Relaxed structures from a DFT study of Zn on Al's site next to interstitial H in Al2O3 (R-3c)

They can include metastable forms and reference structures, such as a clean host or a free molecule. Learned potentials proposed many of the starting structures, and made any amorphous part.

A periodic cell (Al75HO114Zn, charge -2), relaxed in HSE06:
191
Lattice="4.7596 10.9917 -4.3321 7.1393 -9.6178 -4.3321 -11.8989 -1.374 -4.3321" pbc="T T T"
Al -0.015 -0.004 -11.073
Al -0.013 -2.737 -10.591
Al -2.382 1.357 -10.591
Al 2.374 1.369 -10.591
O -3.109 -5.387 -9.751
O -0.915 -4.138 -9.778
O -3.102 -2.863 -9.756
O -0.728 -1.255 -9.756
O -3.308 -0.004 -9.756
O 1.461 0.001 -9.751
O -0.718 1.276 -9.778
O 1.647 -2.857 -9.749
O 4.023 -1.259 -9.748
O 6.19 0.007 -9.726
O 4.02 1.264 -9.744
O 1.649 2.846 -9.743
O -3.108 2.854 -9.749
O -0.927 4.119 -9.745
O -3.126 5.367 -9.741
Al -4.755 -5.495 -8.902
Al 0 -5.485 -8.906
Al 2.378 -1.371 -8.902
Al 7.146 -1.368 -8.913
Al -4.76 2.744 -8.902
Al -0.008 2.742 -8.906
Al 4.757 2.744 -8.904
Al -2.413 6.857 -8.902
Al -2.379 -1.374 -8.786
Al 9.52 0 -8.517
Al -4.762 -8.244 -8.42
Al -2.379 -4.117 -8.431
Al 2.377 -4.114 -8.417
Al -4.755 -0.003 -8.431
Al -0.004 -0.002 -8.431
Al 4.762 -0.002 -8.42
Al -2.385 4.115 -8.417
Al 2.373 4.097 -8.423
Al -4.768 8.25 -8.421
O -3.835 -9.62 -7.583
O -6.414 -8.356 -7.582
O -1.663 -8.351 -7.582
O -4.036 -6.767 -7.578
O 0.725 -6.747 -7.578
O -6.223 -5.509 -7.585
O -1.462 -5.503 -7.585
O 3.301 -5.479 -7.566
O -4.046 -4.258 -7.601
O 0.731 -4.233 -7.583
O 5.496 -4.221 -7.582
O -1.609 -2.683 -7.646
O -6.41 -2.638 -7.583
O 3.124 -2.635 -7.585
O 7.871 -2.637 -7.582
O -3.898 -1.387 -7.646
O 0.952 -1.375 -7.601
O 5.685 -1.377 -7.582
O 10.442 -1.37 -7.603
O -6.414 -0.104 -7.585
O -1.631 -0.052 -7.646
O 3.12 -0.112 -7.578
O 7.872 -0.113 -7.603
O -4.044 1.511 -7.601
O 0.738 1.485 -7.585
O 5.49 1.488 -7.583
O 10.245 1.483 -7.603
O -1.458 2.749 -7.583
O 3.305 2.735 -7.582
O 8.06 2.746 -7.582
O -6.222 2.757 -7.578
O -4.038 4.022 -7.585
O 0.722 4.001 -7.578
O 5.488 4.007 -7.579
O -6.409 5.611 -7.582
O -1.665 5.598 -7.566
O 3.104 5.551 -7.576
O 0.915 6.847 -7.551
O -3.851 6.87 -7.582
O -6.41 8.135 -7.582
O -1.678 8.122 -7.578
O -4.032 9.732 -7.579
Al -4.729 -2.738 -6.755
Al -0.023 -2.727 -6.756
Al -2.386 1.343 -6.756
Al -7.137 -6.88 -6.733
Al -2.388 -6.869 -6.735
Al 2.377 -6.863 -6.73
Al 4.768 -2.742 -6.733
Al 9.524 -2.732 -6.741
Al -7.133 1.381 -6.735
Al 2.383 1.366 -6.735
Al 7.151 1.363 -6.741
Al -4.768 5.499 -6.733
Al -0.004 5.489 -6.73
Al 4.753 5.491 -6.739
Al -2.38 9.626 -6.739
Al -0.002 -5.489 -6.26
Al 4.769 -5.497 -6.258
Al -7.131 -1.375 -6.26
Al 7.156 -1.368 -6.259
Al -0.004 2.742 -6.26
Al 4.768 2.744 -6.259
Al -9.519 2.756 -6.259
Al -2.383 6.878 -6.258
Al 7.134 6.863 -6.258
Al 2.379 -9.621 -6.241
Al -4.77 -5.484 -6.249
Al 2.375 -1.389 -6.249
Al -4.743 2.751 -6.249
Al 2.384 6.87 -6.241
Zn -2.379 -1.374 -5.928
O 4.031 -9.716 -5.432
O 1.646 -8.133 -5.403
O 6.431 -8.111 -5.394
O -0.92 -6.878 -5.421
O 3.842 -6.865 -5.41
O -3.114 -5.649 -5.409
O 1.653 -5.62 -5.411
O 6.418 -5.602 -5.416
O -5.574 -4.05 -5.417
O -0.726 -4.018 -5.418
O 4.055 -4.017 -5.409
O -3.444 -2.976 -5.42
O 1.536 -2.803 -5.417
O -8.073 -2.743 -5.411
O 6.222 -2.745 -5.417
O -10.245 -1.48 -5.403
O -5.495 -1.484 -5.418
O -0.46 -1.495 -5.42
O 4.037 -1.489 -5.413
O -7.876 0.115 -5.421
O 1.69 0.127 -5.409
O 6.394 0.114 -5.446
O -3.234 0.349 -5.421
O -10.433 1.383 -5.412
O -5.714 1.4 -5.409
O -0.916 1.379 -5.418
O 3.851 1.379 -5.411
O -7.878 2.646 -5.411
O 1.658 2.642 -5.421
O 6.409 2.638 -5.419
O -3.099 2.731 -5.417
O -5.487 4.24 -5.413
O -0.718 4.241 -5.411
O 4.035 4.223 -5.412
O -3.307 5.52 -5.409
O 1.462 5.491 -5.403
O 6.219 5.487 -5.416
O 4.04 6.731 -5.394
O -0.734 6.759 -5.41
O 1.64 8.349 -5.432
O 6.413 8.35 -5.41
O 3.849 9.611 -5.432
Al 4.762 -8.252 -4.58
Al -2.378 -4.158 -4.557
Al 2.409 -4.145 -4.57
Al -9.52 0.005 -4.572
Al -4.791 0.017 -4.557
Al 0.031 0.02 -4.557
Al 4.77 -0.004 -4.574
Al 2.385 4.121 -4.572
Al -2.374 4.158 -4.57
Al 4.752 8.246 -4.58
H -2.379 -1.373 -4.282
Al 2.379 -6.881 -4.089
Al -4.786 -2.785 -4.106
Al 0.047 -2.753 -4.106
Al 4.768 -2.749 -4.085
Al -7.156 1.393 -4.091
Al -2.398 1.416 -4.106
Al 2.406 1.38 -4.091
Al 0.01 5.5 -4.089
Al 4.761 5.498 -4.088
O 3.116 -5.396 -3.25
O 3.106 5.384 -3.25
O 0.946 -4.14 -3.245
O -1.561 -3.001 -3.186
O 3.125 -2.867 -3.234
O -4.198 -1.269 -3.186
O 0.753 -1.258 -3.219
O -6.263 0.033 -3.244
O 3.314 -0.002 -3.246
O -1.379 0.149 -3.185
O -4.046 1.281 -3.219
O 0.781 1.286 -3.243
O -1.646 2.889 -3.245
O 3.119 2.868 -3.25
O 0.926 4.123 -3.247
Al -2.379 -1.374 -2.68
Al 2.388 -1.374 -2.398
Al 0.008 2.744 -2.406
Al -0.002 0.003 -1.909

A periodic cell (Al75HO114Zn, charge +2, net moment 2 μB), relaxed in HSE06:
191
Lattice="4.7596 10.9917 -4.3321 7.1393 -9.6178 -4.3321 -11.8989 -1.374 -4.3321" pbc="T T T"
Al -0.008 0.002 -11.064
Al 0.011 -2.736 -10.594
Al -2.377 1.377 -10.586
Al 2.378 1.39 -10.556
O -3.109 -5.389 -9.754
O -3.098 -2.866 -9.751
O 1.472 0.004 -9.756
O 4.034 1.264 -9.754
O -0.908 -4.116 -9.748
O 1.657 -2.857 -9.741
O -0.718 -1.259 -9.747
O 4.029 -1.252 -9.75
O -3.301 -0.001 -9.741
O 6.218 0.001 -9.734
O -0.727 1.26 -9.745
O -3.103 2.863 -9.745
O 1.654 2.865 -9.737
O -0.919 4.12 -9.743
O -3.103 5.387 -9.75
Al -4.76 -5.495 -8.903
Al 0.058 -5.4 -8.858
Al -2.357 -1.389 -8.905
Al 2.38 -1.368 -8.902
Al 7.148 -1.376 -8.901
Al -0.004 2.745 -8.902
Al 4.763 2.749 -8.934
Al -4.733 2.804 -8.919
Al -2.375 6.863 -8.901
Al -4.795 -8.222 -8.416
Al -2.383 -4.12 -8.44
Al 2.415 -4.104 -8.415
Al -4.689 -0.033 -8.431
Al -0.004 0 -8.42
Al 4.762 -0.006 -8.411
Al 9.522 -0.002 -8.417
Al -2.355 4.133 -8.421
Al 2.375 4.124 -8.413
Al -4.759 8.23 -8.443
O -3.852 -9.604 -7.565
O -6.424 -8.357 -7.574
O -1.661 -8.345 -7.575
O -4.032 -6.76 -7.577
O 0.755 -6.765 -7.588
O -6.211 -5.503 -7.578
O -1.444 -5.526 -7.618
O 3.302 -5.495 -7.576
O -4.018 -4.246 -7.582
O 0.751 -4.23 -7.567
O 5.474 -4.231 -7.579
O -6.398 -2.672 -7.58
O -1.635 -2.652 -7.586
O 3.116 -2.62 -7.578
O 7.872 -2.636 -7.581
O -3.81 -1.401 -7.58
O 0.929 -1.366 -7.58
O 5.685 -1.373 -7.576
O 10.45 -1.374 -7.581
O -1.654 -0.118 -7.58
O 3.116 -0.095 -7.563
O 7.874 -0.118 -7.579
O -4.047 1.489 -7.567
O 0.721 1.482 -7.587
O 5.494 1.488 -7.581
O 10.243 1.487 -7.574
O -1.46 2.743 -7.579
O 3.304 2.739 -7.583
O 8.049 2.747 -7.563
O -6.138 2.91 -7.58
O -3.991 4.043 -7.579
O 0.727 4.008 -7.581
O 5.484 4.013 -7.584
O -6.397 5.647 -7.582
O -1.643 5.617 -7.58
O 3.12 5.593 -7.566
O -3.83 6.885 -7.581
O 0.933 6.856 -7.579
O -1.645 8.131 -7.576
O -6.402 8.153 -7.584
O -4.002 9.749 -7.621
O -6.3 -0.214 -7.517
Al -7.142 -6.866 -6.734
Al -2.395 -6.867 -6.723
Al 2.402 -6.872 -6.728
Al -4.734 -2.77 -6.734
Al 0.008 -2.742 -6.735
Al 4.764 -2.746 -6.735
Al 9.525 -2.748 -6.743
Al -2.383 1.369 -6.734
Al 2.354 1.38 -6.745
Al 7.148 1.356 -6.745
Al -4.746 5.522 -6.74
Al 0 5.491 -6.737
Al 4.779 5.515 -6.747
Al -2.359 9.604 -6.718
Al -4.76 -5.502 -6.255
Al 4.753 -5.489 -6.254
Al -7.107 -1.45 -6.286
Al -2.372 -1.385 -6.259
Al 2.382 -1.374 -6.256
Al 7.148 -1.386 -6.261
Al -9.592 2.741 -6.305
Al -0.022 2.747 -6.264
Al 4.762 2.748 -6.348
Al -4.739 2.8 -6.294
Al -2.372 6.872 -6.254
Al 2.379 6.866 -6.257
Al 7.151 6.885 -6.267
Al 2.393 -9.621 -6.213
Al 0.021 -5.502 -6.228
H -5.933 0.798 -6.169
O 4.034 -9.734 -5.401
O 1.654 -8.132 -5.412
O 6.403 -8.131 -5.408
O -0.918 -6.872 -5.422
O 3.837 -6.875 -5.41
O -3.097 -5.609 -5.419
O 1.659 -5.613 -5.409
O 6.401 -5.608 -5.409
O -5.481 -4.014 -5.412
O -0.728 -4.023 -5.424
O 4.029 -4.007 -5.412
O -8.06 -2.759 -5.42
O -3.296 -2.755 -5.41
O 6.219 -2.75 -5.414
O 1.458 -2.746 -5.419
O -10.265 -1.484 -5.416
O -5.48 -1.491 -5.395
O -0.728 -1.495 -5.417
O 4.031 -1.488 -5.411
O -3.108 0.097 -5.408
O 1.655 0.114 -5.406
O 6.425 0.11 -5.42
O -5.654 1.327 -5.389
O -10.46 1.378 -5.407
O -0.934 1.369 -5.416
O -3.124 2.632 -5.412
O 1.633 2.623 -5.438
O 6.371 2.653 -5.364
O -5.482 4.235 -5.408
O -0.738 4.235 -5.419
O 4.034 4.183 -5.362
O -3.301 5.503 -5.41
O 1.451 5.498 -5.415
O 6.216 5.518 -5.442
O -0.728 6.762 -5.411
O 4.032 6.753 -5.407
O 1.657 8.351 -5.411
O 6.411 8.364 -5.421
O 3.834 9.618 -5.415
O 3.881 1.406 -5.35
O -7.901 -0.033 -5.227
O -7.967 2.689 -5.249
Al 4.758 -8.248 -4.565
Al -2.371 -4.125 -4.57
Al 2.38 -4.118 -4.574
Al -0.024 -0.011 -4.575
Al 4.786 -0.049 -4.582
Al -2.382 4.118 -4.572
Al 2.313 4.119 -4.59
Al 4.762 8.266 -4.575
Al -4.689 -0.073 -4.488
Al -9.647 -0.001 -4.53
Al 2.389 -6.865 -4.083
Al -4.755 -2.78 -4.083
Al 4.76 -2.775 -4.09
Al 0.003 -2.747 -4.092
Al 2.311 1.337 -4.086
Al -2.378 1.373 -4.089
Al -0.029 5.513 -4.091
Al 4.762 5.571 -4.091
Al -7.132 1.363 -4.012
Zn 4.727 2.774 -3.649
O 0.925 -4.113 -3.259
O 3.108 -2.854 -3.252
O 0.728 -1.258 -3.254
O 0.867 4.14 -3.251
O 3.111 -5.378 -3.249
O -1.644 -2.871 -3.248
O -4.028 -1.29 -3.223
O -6.208 -0.009 -3.236
O -1.472 -0.013 -3.249
O 3.323 0.019 -3.226
O -4.029 1.245 -3.241
O 0.686 1.252 -3.248
O 2.914 2.845 -3.231
O -1.668 2.858 -3.249
O 3.117 5.361 -3.23
Al -2.372 -1.39 -2.396
Al 2.372 -1.373 -2.413
Al -0.035 2.743 -2.407
Al -0.019 -0.002 -1.93

A periodic cell (Al75HO114Zn, charge +1, net moment 1 μB), relaxed in HSE06:
191
Lattice="4.7596 10.9917 -4.3321 7.1393 -9.6178 -4.3321 -11.8989 -1.374 -4.3321" pbc="T T T"
Al -0.011 -0.005 -11.067
Al 0 -2.752 -10.596
Al -2.381 1.375 -10.593
Al 2.375 1.4 -10.557
O -0.918 -4.137 -9.757
O -3.104 -2.866 -9.751
O 1.65 -2.86 -9.754
O -0.724 -1.265 -9.752
O 4.025 -1.251 -9.759
O -3.3 -0.004 -9.75
O 1.468 0.002 -9.764
O 4.03 1.265 -9.751
O -3.106 2.865 -9.757
O -3.106 5.391 -9.761
O -3.108 -5.389 -9.745
O 6.213 0.005 -9.74
O -0.732 1.258 -9.749
O 1.644 2.868 -9.738
O -0.924 4.122 -9.75
Al -4.762 -5.491 -8.909
Al 0 -5.514 -8.92
Al -2.37 -1.387 -8.909
Al 2.377 -1.375 -8.911
Al 7.14 -1.374 -8.902
Al -0.006 2.745 -8.906
Al -4.749 2.786 -8.945
Al 4.754 2.755 -8.903
Al -2.38 6.864 -8.907
Al -4.72 -0.009 -8.454
Al -4.766 8.228 -8.45
Al -4.797 -8.223 -8.423
Al -2.373 -4.131 -8.429
Al 2.378 -4.123 -8.428
Al -0.005 -0.002 -8.426
Al 4.754 0.001 -8.416
Al 9.516 -0.002 -8.415
Al -2.357 4.133 -8.432
Al 2.372 4.126 -8.419
O -3.864 -9.611 -7.568
O -6.425 -8.354 -7.58
O -1.683 -8.363 -7.563
O -4.039 -6.757 -7.579
O 0.747 -6.781 -7.609
O -6.218 -5.496 -7.585
O -1.452 -5.505 -7.583
O 3.297 -5.499 -7.586
O -4.025 -4.24 -7.585
O 0.728 -4.246 -7.59
O 5.47 -4.228 -7.586
O -6.401 -2.657 -7.587
O -1.645 -2.644 -7.59
O 3.105 -2.63 -7.589
O 7.866 -2.631 -7.582
O -3.825 -1.383 -7.586
O 0.922 -1.373 -7.591
O 5.677 -1.371 -7.583
O 10.443 -1.375 -7.582
O -1.653 -0.118 -7.584
O 3.105 -0.104 -7.579
O 7.863 -0.111 -7.581
O -4.031 1.489 -7.58
O 0.721 1.48 -7.595
O 5.481 1.489 -7.577
O 10.241 1.486 -7.579
O -1.46 2.744 -7.587
O 3.3 2.75 -7.581
O 8.052 2.75 -7.579
O -6.1 2.909 -7.629
O 0.72 4.012 -7.586
O 5.484 4.011 -7.581
O -3.98 4.05 -7.588
O -6.404 5.639 -7.595
O -1.645 5.621 -7.588
O 3.11 5.604 -7.578
O -3.835 6.884 -7.59
O 0.926 6.862 -7.582
O -6.407 8.146 -7.59
O -1.651 8.137 -7.583
O -4.009 9.741 -7.625
O -6.332 -0.175 -7.521
Zn -7.233 1.5 -7.209
Al 2.364 1.383 -6.751
Al 4.767 5.505 -6.753
Al -7.146 -6.864 -6.745
Al -2.391 -6.859 -6.733
Al 2.384 -6.871 -6.737
Al -4.735 -2.76 -6.743
Al 0.004 -2.755 -6.75
Al 9.519 -2.758 -6.743
Al 4.754 -2.745 -6.746
Al -2.376 1.366 -6.739
Al 7.134 1.374 -6.749
Al -4.754 5.519 -6.749
Al -0.002 5.494 -6.738
Al -2.363 9.618 -6.728
Al -4.763 -5.499 -6.261
Al -0.004 -5.495 -6.264
Al 4.75 -5.492 -6.261
Al -7.107 -1.452 -6.295
Al -2.372 -1.382 -6.263
Al 2.374 -1.375 -6.267
Al 7.143 -1.379 -6.261
Al -4.707 2.817 -6.313
Al -0.018 2.751 -6.269
Al 4.753 2.754 -6.264
Al -2.378 6.874 -6.26
Al 2.376 6.867 -6.26
Al 7.144 6.886 -6.28
Al 2.383 -9.611 -6.208
H -5.678 0.689 -6.183
Al -9.531 2.738 -6.246
O 1.625 2.63 -5.451
O 6.22 5.522 -5.459
O 4.029 -9.734 -5.402
O 1.645 -8.13 -5.409
O 6.398 -8.129 -5.415
O -0.923 -6.871 -5.421
O 3.83 -6.871 -5.416
O -3.11 -5.606 -5.417
O 1.645 -5.613 -5.425
O 6.396 -5.604 -5.41
O -5.487 -4.009 -5.419
O -0.73 -4.012 -5.422
O 4.024 -4.006 -5.422
O -8.064 -2.76 -5.429
O -3.301 -2.752 -5.416
O 1.454 -2.748 -5.43
O 6.213 -2.747 -5.42
O -10.269 -1.484 -5.419
O -5.479 -1.486 -5.398
O -0.729 -1.493 -5.423
O 4.025 -1.483 -5.418
O -3.097 0.093 -5.401
O 1.643 0.107 -5.417
O 6.412 0.113 -5.419
O -5.554 1.295 -5.417
O -10.466 1.371 -5.406
O -0.931 1.371 -5.421
O 3.841 1.386 -5.386
O -7.884 2.576 -5.378
O -3.107 2.637 -5.418
O 6.402 2.64 -5.399
O -5.483 4.227 -5.422
O -0.741 4.24 -5.425
O 4.028 4.223 -5.387
O -3.306 5.505 -5.418
O 1.448 5.501 -5.418
O -0.733 6.765 -5.415
O 4.029 6.766 -5.419
O 1.652 8.353 -5.411
O 6.407 8.366 -5.429
O 3.831 9.621 -5.417
O -7.905 -0.046 -5.236
Al 4.753 -8.244 -4.572
Al -2.375 -4.125 -4.575
Al 2.371 -4.121 -4.588
Al -0.022 -0.01 -4.58
Al 4.762 -0.013 -4.593
Al -2.383 4.128 -4.575
Al 2.329 4.12 -4.582
Al 4.757 8.261 -4.579
Al -4.678 -0.074 -4.462
Al -9.651 -0.002 -4.524
Al 2.377 -6.864 -4.091
Al -4.761 -2.779 -4.09
Al 4.756 -2.762 -4.101
Al -0.004 -2.748 -4.103
Al 2.322 1.345 -4.118
Al -7.185 1.389 -4.072
Al -2.372 1.38 -4.091
Al -0.023 5.509 -4.09
Al 4.758 5.549 -4.118
O 3.108 -5.376 -3.263
O 0.92 -4.114 -3.268
O -1.652 -2.864 -3.251
O 3.104 -2.85 -3.261
O 0.723 -1.261 -3.259
O -6.218 0.009 -3.253
O 0.689 1.251 -3.257
O 2.876 2.846 -3.273
O -1.662 2.863 -3.252
O -4.032 -1.293 -3.219
O -1.473 -0.01 -3.249
O 3.315 0.021 -3.234
O -4.019 1.245 -3.23
O 0.868 4.154 -3.244
O 3.117 5.365 -3.242
Al -2.374 -1.387 -2.394
Al 2.367 -1.37 -2.421
Al -0.016 2.756 -2.416
Al -0.021 0.004 -1.937

A periodic cell (Al75HO114Zn), relaxed in HSE06:
191
Lattice="4.7596 10.9917 -4.3321 7.1393 -9.6178 -4.3321 -11.8989 -1.374 -4.3321" pbc="T T T"
Al -0.002 0 -11.072
Al -0.002 -2.749 -10.591
Al -2.378 1.374 -10.594
Al 2.377 1.37 -10.588
O -3.296 -0.005 -9.751
O -0.733 1.259 -9.751
O -3.106 2.864 -9.757
O -0.921 4.121 -9.751
O -3.103 5.39 -9.758
O -3.114 -5.381 -9.742
O -0.92 -4.123 -9.747
O -3.107 -2.863 -9.748
O 1.65 -2.86 -9.749
O -0.728 -1.265 -9.748
O 4.031 -1.261 -9.742
O 1.453 -0.002 -9.744
O 6.214 -0.001 -9.736
O 4.031 1.261 -9.744
O 1.65 2.858 -9.744
Al -4.764 -5.497 -8.905
Al -0.001 -5.509 -8.912
Al -2.37 -1.386 -8.905
Al 2.378 -1.375 -8.905
Al 7.141 -1.374 -8.9
Al 0.001 2.742 -8.911
Al 4.753 2.748 -8.903
Al -4.756 2.773 -8.937
Al -2.384 6.873 -8.908
Al -4.723 -0.012 -8.457
Al -4.763 -8.244 -8.426
Al -2.378 -4.13 -8.421
Al 2.381 -4.124 -8.425
Al 0 -0.005 -8.427
Al 4.754 -0.003 -8.42
Al 9.52 -0.002 -8.414
Al -2.359 4.132 -8.433
Al 2.375 4.121 -8.424
Al -4.761 8.248 -8.423
O -3.846 -9.621 -7.58
O -6.414 -8.357 -7.583
O -1.67 -8.364 -7.566
O -4.034 -6.758 -7.579
O 0.743 -6.795 -7.618
O -6.217 -5.497 -7.582
O -1.456 -5.495 -7.566
O 3.298 -5.502 -7.584
O -4.031 -4.234 -7.578
O 0.731 -4.248 -7.585
O 5.469 -4.227 -7.584
O -6.414 -2.652 -7.572
O -1.643 -2.644 -7.582
O 3.104 -2.634 -7.581
O 7.865 -2.629 -7.58
O -3.82 -1.383 -7.583
O 0.921 -1.378 -7.583
O 5.679 -1.374 -7.578
O 10.441 -1.375 -7.579
O -1.649 -0.118 -7.581
O 3.105 -0.108 -7.575
O 7.867 -0.111 -7.582
O -4.02 1.487 -7.586
O 0.721 1.48 -7.594
O 5.482 1.485 -7.578
O 10.245 1.485 -7.579
O -1.458 2.744 -7.588
O 3.301 2.748 -7.58
O 8.058 2.748 -7.58
O -6.116 2.869 -7.619
O -3.985 4.047 -7.588
O 0.722 4.011 -7.59
O 5.486 4.009 -7.58
O -6.406 5.628 -7.587
O -1.644 5.618 -7.586
O 3.111 5.603 -7.578
O -3.834 6.878 -7.583
O 0.927 6.862 -7.579
O -6.413 8.137 -7.583
O -1.651 8.135 -7.577
O -4.044 9.719 -7.559
O -6.312 -0.179 -7.55
Zn -7.271 1.45 -7.053
Al -7.141 -6.868 -6.747
Al -2.383 -6.873 -6.738
Al 2.375 -6.879 -6.744
Al 0.006 -2.758 -6.742
Al 9.519 -2.754 -6.737
Al -4.761 -2.747 -6.739
Al 4.754 -2.745 -6.736
Al -2.374 1.365 -6.738
Al 2.367 1.381 -6.747
Al 7.134 1.372 -6.749
Al -4.755 5.517 -6.745
Al -0.001 5.493 -6.738
Al 4.766 5.499 -6.744
Al -2.382 9.624 -6.74
Al -4.758 -5.496 -6.26
Al -0.005 -5.503 -6.266
Al 4.752 -5.495 -6.257
Al -2.373 -1.387 -6.26
Al 2.379 -1.374 -6.259
Al 7.14 -1.379 -6.258
Al -0.016 2.75 -6.272
Al 4.754 2.749 -6.255
Al -4.711 2.818 -6.317
Al -2.378 6.876 -6.257
Al 2.38 6.866 -6.257
Al 7.144 6.884 -6.271
Al 2.375 -9.617 -6.209
Al -7.144 -1.355 -6.23
H -5.622 0.698 -6.195
Al -9.528 2.745 -6.245
O 1.622 2.632 -5.458
O 4.03 -9.735 -5.402
O 1.648 -8.131 -5.405
O 6.402 -8.133 -5.417
O -0.921 -6.874 -5.417
O 3.832 -6.872 -5.416
O -3.108 -5.61 -5.413
O 1.646 -5.615 -5.425
O 6.397 -5.607 -5.409
O -5.487 -4.011 -5.412
O -0.725 -4.014 -5.416
O 4.025 -4.009 -5.417
O -3.298 -2.755 -5.411
O -8.064 -2.748 -5.414
O 1.458 -2.75 -5.422
O 6.213 -2.749 -5.416
O -10.255 -1.486 -5.418
O -5.47 -1.483 -5.391
O -0.727 -1.494 -5.417
O 4.029 -1.483 -5.412
O -3.091 0.091 -5.397
O 1.642 0.108 -5.417
O 6.415 0.108 -5.424
O -5.518 1.301 -5.424
O -10.459 1.372 -5.408
O -0.929 1.37 -5.42
O 3.84 1.382 -5.39
O -7.893 2.648 -5.37
O -3.103 2.639 -5.42
O 6.41 2.637 -5.413
O -5.478 4.232 -5.42
O -0.74 4.239 -5.426
O 4.028 4.229 -5.397
O -3.303 5.503 -5.414
O 1.448 5.5 -5.42
O 6.222 5.515 -5.449
O -0.731 6.763 -5.413
O 4.032 6.762 -5.416
O 1.656 8.351 -5.408
O 6.411 8.361 -5.419
O 3.837 9.619 -5.414
O -7.871 0.066 -5.342
Al 4.759 -8.242 -4.572
Al -2.373 -4.127 -4.573
Al 2.375 -4.124 -4.582
Al -9.53 -0.008 -4.568
Al -0.015 -0.01 -4.573
Al 4.771 -0.009 -4.558
Al -2.381 4.126 -4.573
Al 2.332 4.12 -4.582
Al 4.764 8.253 -4.573
Al -4.677 -0.077 -4.453
Al 2.378 -6.868 -4.093
Al -4.761 -2.777 -4.089
Al 4.758 -2.751 -4.089
Al 0.002 -2.749 -4.095
Al -7.199 1.349 -4.14
Al -2.367 1.378 -4.09
Al 2.333 1.353 -4.112
Al -0.023 5.511 -4.088
Al 4.758 5.524 -4.102
O 3.11 -5.381 -3.261
O 0.923 -4.12 -3.261
O 3.105 -2.854 -3.253
O 0.73 -1.263 -3.253
O 0.694 1.252 -3.257
O -1.657 2.863 -3.251
O 2.873 2.872 -3.3
O -1.647 -2.866 -3.246
O -4.022 -1.298 -3.214
O -6.2 0.005 -3.242
O -1.466 -0.011 -3.247
O 3.309 0.019 -3.244
O -4.009 1.244 -3.227
O 0.861 4.162 -3.243
O 3.109 5.378 -3.246
Al -2.367 -1.385 -2.39
Al 2.383 -1.365 -2.407
Al -0.006 2.758 -2.411
Al -0.005 0.005 -1.929
